| crystal | case | theory | remark | Bader charge of Ir (ground state) [e] | Bader charge of Ir (with the core hole, counting its charge) [e] |
|---|---|---|---|---|---|
| pristine iridium (111) substrate | surface Ir atom (bonded to 9 Ir, and to C and Co of the adsorbate; 0.2 Å above the adsorbate-free surface's top heavy atom) beside intact adsorbed CoCp2, surface coverage 0.98 nm⁻² | r2SCAN on r2SCAN+rVV10 geometries | partly dissociated, with a bond stretched by over 18% | -0.03 | -0.19 |